Calculated properties

crystal, space group, system, theory, remark, result
TaMo3As4, P-6m2, -, MS2, -, density of states within about 0.2 eV of the Fermi level 0.369 states/eV per atom
Cs₂RbBiF₆, No. 225, fixed Cs₂RbYF₆ cell, DFT (PBE), without LO-TO splitting, highest zone-center phonon frequency 464 cm⁻¹
ordered GeSe₀.₇₅Te₀.₂₅, No. 99, -, DFT (LDA), -, formation energy -0.16 eV per atom
Au₂Nb₃S₆Te, No. 189, -, DFT (LDA), -, formation energy -1.01 eV per atom
ordered In₀.₃₇₅Ga₀.₆₂₅Te₀.₃₇₅Se₀.₆₂₅, No. 156, (112̄0)-plane biaxial strain: +0.8%, PBE+D3(BJ), -, strain normal to the (11-20) plane -0.398 %
B2 MgAg, -, (111)-plane biaxial strain: +0.75%, EAM (force field), -, lowest optical phonon at the zone centre (negative if imaginary) 227.0 cm⁻¹
ordered Si₀.₅Ge₀.₅, No. 51, uniaxial strain ∥ [001]: +1.2%, GFN1-xTB (tight binding), -, "energy relative to the unstrained cell 0.804 meV/atom; uniaxial stress, positive in tension 0.935 GPa"
YScInN₃, No. 65, -, DFT (PBEsol), -, volume 12.8 Å³ per atom
HfNbNO₃, No. 4, -, DFT (PBEsol), doubtful, formation energy -2.75 eV per atom
rocksalt lithium hydride, -, (111)-plane biaxial strain: -1%, MACE-MPA-0+D3(BJ) (machine-learned potential), -, "energy relative to the unstrained cell 0.761 meV/atom; mean in-plane stress, positive in tension -1.692 GPa"
Ta₃CN₂, No. 38, -, PET-OMat-S (machine-learned potential), -, volume 11.7 Å³ per atom
Fe5Co2, C2/m, -, DFT (PBE), -, theoretical band gap 0.00 eV
BaAl₂HfO₆, No. 155, -, DFT (PBEsol), -, hole mass (harmonic mean over directions) 1.037 m_e
LaPb₃, No. 221, -, CHGNet 0.3.0 (machine-learned potential), -, shear modulus (Hill average) 10.88 GPa; Young's modulus (Hill average) 30.18 GPa; elastic constant C11 53.48 GPa; elastic constant C12 40.29 GPa; elastic constant C44 15.21 GPa; Poisson's ratio (Hill average) 0.387
Ba3ZrHf2O9, Cmmm, -, MACE-MPA-0 (machine-learned potential), -, formation energy -3.48 eV per atom
In₂B₃As₅, No. 42, P = 0.5 GPa, rev-vdW-DF2, -, density of states within about 0.2 eV of the Fermi level 0.367 states/eV per atom